{"formula": "(001) rhodium germanide surface", "sg": "#62", "case": "9.7 Å thick layer", "xc": "PW91", "work function Φ [eV]": 4.37}
{"formula": "(001) rutile-type manganese(II) fluoride surface", "case": "9.9 Å thick layer", "xc": "WC", "remark": "not the ground state", "valence band maximum below the vacuum level [eV]": 4.18}
{"formula": "hafnium zirconium selenide (HfZrSe₄)", "sg": "#166", "case": "(112̄0) surface, 5.0 Å thick layer", "xc": "DFT (PBEsol)", "mean nearest-neighbour (NN) spacing [Å]": 2.617, "geometric slab thickness excluding atomic radii [Å]": 2.990, "smallest interatomic separation [Å]": 2.606}
{"formula": "Ga₄SeS₅", "sg": "#1", "xc": "DFT (PBE)", "me* [mₑ]": 0.22}
{"formula": "lithium silver beryllium phosphide (Li₃AgBe₄P₄)", "sg": "#107", "xc": "PET-OMat-S (machine-learned potential)", "modulus of rigidity (Hill average) [GPa]": 34.24, "Young's modulus (Voigt–Reuss–Hill average) [GPa]": 88.43, "frequency of the highest optical mode at Γ in the computed cell [cm-1]": 594.3, "ΔE_mix vs. P4/nmm LiBeP and P4/nmm AgBeP [meV per atom]": -2.146, "νH": 0.291}
{"formula": "tungsten molybdenum sulfide (WMo₃S₈)", "sg": "#8", "case": "free-standing 2D crystal, 2 layers thick", "xc": "DFT-LDA", "remark": "doubtful", "EA [eV]": 4.47}
{"formula": "(100) Re₂SiGe surface", "sg": "#4", "case": "4.9 Å thick layer", "xc": "PET-OMat-S (machine-learned potential)", "surface energy γ [J m-2]": 1.51}
{"formula": "hafnium tin selenide (Hf₃SnSe₈)", "sg": "#164", "case": "free-standing 2D crystal, thickness 1 layer", "xc": "DFT-LDA", "E_form [eV/atom]": -1.01}
{"formula": "Ti₂Cl₃Br₃", "case": "Pb(Ti) in a sheet, 1 in every 8 substituted", "xc": "DFT (PBE)", "a-axis lattice constant [Å]": 6.526, "vertical distance between the top and bottom atoms [Å]": 3.134, "average nearest-neighbor distance at the 6-coordinate dopant site [Å]": 2.923, "relative change in area per atom [%]": 5.555}
{"formula": "tantalum niobium carbide (TaNbC₂)", "sg": "#174", "xc": "DFT (PBEsol)", "DOS within ~0.4 eV of EF [states/eV per atom]": 0.562}
{"formula": "(110) Ga₄GeS₈ surface", "sg": "#12", "case": "3.5 Å thick layer", "xc": "DFT (r2SCAN)", "remark": "doubtful: the cells may differ in a second way, such as a distortion that only some of them made, so their differences needn't come from the stated change", "EA [eV]": 4.99}
{"formula": "Ni-Ag-Cu compound NiAgCu₂", "sg": "#164", "case": "(101̄0) surface, 6.9 Å thick layer", "xc": "DFT (PBE)", "surface energy γ [J m-2]": 1.06}